Calculated properties

Task: estimate the r2SCAN meta-GGA result for ZrRhPdPt in Pmmm.
Answer: orbital-resolved DOS at EF for Zr 4d (eV⁻¹ per Zr atom) 0.23, orbital-resolved DOS at EF for Rh 4d (eV⁻¹ per Rh atom) 1.25, orbital-resolved DOS at EF for Pd 4d (eV⁻¹ per Pd atom) 0.77 and orbital-resolved DOS at EF for Pt 5d (eV⁻¹ per Pt atom) 0.77

Task: estimate the r2SCAN meta-GGA result for Pt₂NiMg₈ in C2/m, monoclinic.
Answer: orbital-resolved DOS at EF for Ni 3d (eV⁻¹ per Ni atom) 0.47 and orbital-resolved DOS at EF for Pt 5d (eV⁻¹ per Pt atom) 0.13

Task: estimate the r²SCAN+rVV10 result for LiRbI₂Br₆ in P1, triclinic.
Answer: orbital-resolved DOS at EF for I 5p (eV⁻¹ per I atom) 0.24 and orbital-resolved DOS at EF for Br 4p (eV⁻¹ per Br atom) 0.086

Task: estimate the r2SCAN meta-GGA result for Sc4MgCu5 in P4/mmm.
Answer: orbital-resolved DOS at EF for Sc 3d (eV⁻¹ per Sc atom) 0.85 and orbital-resolved DOS at EF for Cu 3d (eV⁻¹ per Cu atom) 0.10

Task: estimate the r2SCAN meta-GGA result for Rh₃Ta in R-3m, rhombohedral.
Answer: orbital-resolved DOS at EF for Ta 5d (eV⁻¹ per Ta atom) 0.24 and orbital-resolved DOS at EF for Rh 4d (eV⁻¹ per Rh atom) 0.50

Task: estimate the r2SCAN meta-GGA result for Fe₈Ta₃Hf in R3m, rhombohedral.
Answer: orbital-resolved DOS at EF for Hf 5d (eV⁻¹ per Hf atom) 0.56, orbital-resolved DOS at EF for Ta 5d (eV⁻¹ per Ta atom) 1.50 and orbital-resolved DOS at EF for Fe 3d (eV⁻¹ per Fe atom) 0.56

Task: estimate the r2SCAN meta-GGA result for CuTaHf in P4/nmm, tetragonal.
Answer: orbital-resolved DOS at EF for Hf 5d (eV⁻¹ per Hf atom) 0.85, orbital-resolved DOS at EF for Ta 5d (eV⁻¹ per Ta atom) 0.96 and orbital-resolved DOS at EF for Cu 3d (eV⁻¹ per Cu atom) 0.071

Task: estimate the r2SCAN meta-GGA result for Co₇Mg₄P₆ in Im-3m, cubic.
Answer: orbital-resolved DOS at EF for Co 3d (eV⁻¹ per Co atom) 0.53 and orbital-resolved DOS at EF for P 3p (eV⁻¹ per P atom) 0.14

Task: estimate the r2SCAN meta-GGA result for Ga₃Fe₄Ti₂ in P-3m1, trigonal.
Answer: orbital-resolved DOS at EF for Ti 3d (eV⁻¹ per Ti atom) 0.43, orbital-resolved DOS at EF for Fe 3d (eV⁻¹ per Fe atom) 0.75, orbital-resolved DOS at EF for Ga 4s (eV⁻¹ per Ga atom) 0.014 and orbital-resolved DOS at EF for Ga 4p (eV⁻¹ per Ga atom) 0.14

Q: What does r2SCAN meta-GGA give for ZnPtMg₂ in Pmmn, orthorhombic?
A: The orbital-resolved DOS at EF for Pt 5d (eV⁻¹ per Pt atom) is 0.21 and the orbital-resolved DOS at EF for Zn 3d (eV⁻¹ per Zn atom) is 0.006.

Task: estimate the r2SCAN meta-GGA result for In₃PtPd₁₂ in P4/mmm, tetragonal.
Answer: orbital-resolved DOS at EF for Pd 4d (eV⁻¹ per Pd atom) 0.97, orbital-resolved DOS at EF for Pt 5d (eV⁻¹ per Pt atom) 1.70, orbital-resolved DOS at EF for In 5s (eV⁻¹ per In atom) 0.12 and orbital-resolved DOS at EF for In 5p (eV⁻¹ per In atom) 0.13

Task: estimate the r²SCAN+rVV10 result for AuLaSb₂ in P4/nmm, tetragonal.
Answer: orbital-resolved DOS at EF for La 5d (eV⁻¹ per La atom) 0.18, orbital-resolved DOS at EF for La 4f (eV⁻¹ per La atom) 0.073, orbital-resolved DOS at EF for Au 5d (eV⁻¹ per Au atom) 0.058, orbital-resolved DOS at EF for Sb 5s (eV⁻¹ per Sb atom) 0.024 and orbital-resolved DOS at EF for Sb 5p (eV⁻¹ per Sb atom) 0.28